- Cu2GaInSe4 (I-4): r²SCAN dNN(Cu–Se) 2.41 Å, dNN(Ga–Se) 2.44 Å, dNN(In–Se) 2.61 Å
- AgIn3P2Se2 (P-4m2): r2SCAN+SOC (remark: The undoped crystal's own electrons and holes change the coefficient by 10 μV/K or more up to 10¹⁸ per cm³ at 600 K and up to 10¹⁹ at 900 K, and the second set's often at heavier doping and lower temperature too. Those values, of which some even have their sign reversed, hang on the gap, and on giving electrons and holes the same relaxation time. r2SCAN usually makes a gap too narrow. HSE06 gives these bands a gap of 0.92 eV) Seebeck coefficient along a at zero doping and T = 300 K -571 uV/K, Seebeck coefficient along a at zero doping and T = 600 K -265 uV/K, Seebeck coefficient along a at zero doping and T = 900 K -165 uV/K, Sc (undoped, 300 K) -642 uV/K, Sc (undoped, 600 K) -345 uV/K, Sc (undoped, 900 K) -248 uV/K